DFT results

At the r2SCAN+rVV10 level, the reaction RuO4 → RuO4* (between the inhibitors) at a full inhibitor layer of acetylacetone (enol) (bound by Hacac → C5H7O2* + ½ H2; 3.4 per nm²) on clean (100)-oriented TiN surface (surface cell area 1.78 nm²) (remark: not checked against measurements; other bonds change too) shows a reaction energy (from the separated reactants to the adsorbed products) of -3.72 eV.

According to rev-vdW-DF2//r2SCAN+rVV10, the reaction La(hfac)3* → La vacancy + La(hfac)3(g) at a top La atom (originally bonded to 8 Cl) on LaCl₃ surface with (10-10) orientation (1.96 nm² supercell) (remark: not checked against measurements; a state may be metastable) has a desorption energy of the etch product of 3.22 eV.

At the CCSD(T)//ωB97X-D3(BJ) level, the gas-phase electron-impact dissociative ionization e + CCl₂I₂ → CCl₂I⁺ + I + 2e shows a thermochemical threshold energy at 0 K of 9.42 eV.

At the LAK on r2SCAN geometries level, a Zn atom (bonded to 5 O; 3.39 Å from the defect) at interstitial H (charge -1; as H on metal; nearest metals In at 1.9 Å, Ga at 2.0 Å, Zn at 2.6 Å, Ga at 3.1 Å and Zn at 3.4 Å) in amorphous InGaZnO₄ (a-InGaZnO₄) (remark: such values missed their lab check; a learned potential made the glass; usually not the lowest form at this charge) shows a quadrupole coupling C_Q of ⁶⁷Zn of 20.5 MHz.